DFT results

Sc2Mo3O12 in Pbcn, interstitial Co by the study of a defect (r2SCAN, against HSE06's band edges) -> defect formation energy for a midgap Fermi level, minimized over the allowed atomic chemical potentials -0.38 eV, interstitial formation energy at mid-gap (elemental reference) -0.50 eV
Lu2W3O12 in Pbcn, orthorhombic, compare: mixture by LDA -> calculated Eg (LDA) 4.58 eV